Calculated properties

| Crystal | Space group | Case | Functional | Remark | Electron effective mass m* [m_0] | measured |
|---|---|---|---|---|---|---|
| zinc blende BeSe | F-43m | - | PBE | - | 0.35 | - |
| calcite-type MgCO3 | - | -0.5% biaxial strain in the (0001) plane | PBEsol | - | 1.18 | - |
| rutile MgF2 | P42/mnm | +1% uniaxial strain along [001] | PBE | - | 0.53 | - |
| ordered Sn0.25Si0.75 | P-4m2 | +1.5% biaxial strain in the (001) plane, other dimensions held | PBEsol | doubtful: the gap is so narrow that the bands may be inverted | 0.25 | - |
| ordered LiIn0.5Ga0.5Te2 | I-4 | - | PBEsol+D3(BJ) | - | 0.21 | - |
| GaBP2 | P3m1 | - | LDA | doubtful: the gap is so narrow that the bands may be inverted | 0.32 | - |
| sphalerite-type CdTe | - | -1.5% uniaxial strain along [001] | PBEsol+D3(BJ) | - | 0.06 | unstrained CdTe (F-43m): electron mass = 0.11 m_e (298 K) |
| LiBaAs | P-6m2 | at 1 GPa | LDA | - | 0.12 | - |
| 3C-SiC | - | +1.5% biaxial strain in the (110) plane | GLLB-SC | - | 0.31 | unstrained SiC (zincblende, F-43m): electron mass = 0.31 m_e |
| BeZnS2 | P3m1 | +2% uniaxial strain along [0001] | WC | - | 0.48 | - |
| rock-salt LiCl | Fm-3m | - | PBE | - | 0.47 | - |
| ordered AlP0.5As0.5 | P-4m2 | +2% biaxial strain in the (001) plane | PBEsol | doubtful | 0.28 | - |
| MgZnSe2 | P3m1 | +1% biaxial strain in the (0001) plane | MS2 | - | 0.16 | - |
| TiCoAs | F-43m | on the lattice of TiCoSb | WC | - | 3.19 | - |
| Ca4SO3 | Pm-3m | - | r²SCAN | - | 0.50 | - |
| ordered In0.5Sc0.5N | P-4m2 | on the lattice of InGaN2 | MS2 | - | 0.28 | - |
| zinc-blende BP | F-43m | at 3 GPa | PBE | - | 0.31 | BP (zincblende, F-43m) at ambient pressure: electron mass = 0.67 m_e (300 K) |
| zinc-blende AlP | F-43m | -1% uniaxial strain along [001] | PBEsol | doubtful: the result may have an error that comes from the set-up or the analysis | 0.33 | - |
| thiogallate-type CdAl2S4 | - | - | PBEsol | - | 0.27 | - |
| cubic BAs | - | +4.5% uniaxial strain along [111], other dimensions held | PBE+D3(BJ) | - | 0.33 | - |
| zinc blende InP | F-43m | +1.2% uniaxial strain along [110] | PBEsol | - | 0.04 | unstrained InP (F-43m): electron mass = 0.08 m_e (300 K) |
| NaNCO | R3m | +1% biaxial strain in the (0001) plane | GLLB-SC | - | 0.68 | - |
| CaGeN2 | R-3m | - | r²SCAN | - | 0.33 | - |
| half-Heusler ZrNiGe | F-43m | - | PBEsol | - | 0.64 | - |
| CdSb2O6 | P-31m | - | PBEsol | - | 0.23 | - |
| ordered Sc0.25Al0.5Ga0.25N | R-3m | - | PBEsol | - | 0.46 | - |
| YScIn2N4 | I-4m2 | - | optB88-vdW | - | 0.19 | - |
| ordered In0.5Ga0.5N | R-3m | - | r²SCAN | - | 0.25 | - |
| cristobalite-type BAsO4 | I-4 | at 9 GPa | PBEsol | - | 0.62 | - |
| zinc blende CdS | - | - | PBE | - | 0.12 | CdS (wurtzite, P63mc): electron mass = 0.21 m_e (300 K) |
| antiperovskite K3BrO | - | - | LDA | - | 0.32 | - |
| hexagonal Li3P | P63/mmc | - | rSCAN | - | 0.30 | - |